Crystal	Symmetry	System	Theory	Remark	Result
copper dialuminide (CuAl$_2$)	No. 140	interstitial S atom (S$_{i}$), ground-state site, S–Al coordination number 4, sulfur uptake from H$_2$S with H$_2$ evolution	r²SCAN+rVV10 on rescaled r²SCAN geometries	not checked against measurements	solution energy without ZPE correction 0.47 eV; solution energy including r2SCAN zero-point energy 0.39 eV
titanium diboride (TiB$_2$)	No. 191	Ag replacing B (Ag$_{B}$), Δμ$_i$ ≤ 0 and vacancy E$_f$ ≥ 0 as the only bounds on the rich limits, no limits from other compounds	RPBE on r²SCAN geometries	not checked against measurements; may not be converged with the cell's size	E$_{sol}$(Ag), Ti-rich, μ_Ag = E$_{bulk}$(Ag) 5.70 eV; E$_{sol}$(Ag), B-rich, μ_Ag = E$_{bulk}$(Ag) 7.26 eV
hydrogenated amorphous silicon carbide (SiC:H) with 42% H (modelled as Si40C44H60)	-	one CH4 molecule, at one cell's lowest site, centred 2.2 Å from the nearest atom of the undisturbed glass, closest contact H to H 1.89 Å	rev-vdW-DF2 on r²SCAN+rVV10 geometries	not checked against measurements; the glass is a bond-switching model	incorporation energy E$_{inc}$ (free-gas reference, negative means bound) 0.15 eV
elemental ruthenium (Ru)	No. 194	Cl bound to a monovacancy, vacancy creation plus Cl insertion beside 9 Ru, HCl dissociating to supply Cl and give off H$_2$	DFT-r2SCAN	not checked against measurements	solution energy without ZPE correction 4.61 eV; solution energy E$_{sol}$ including zero-point energy 4.60 eV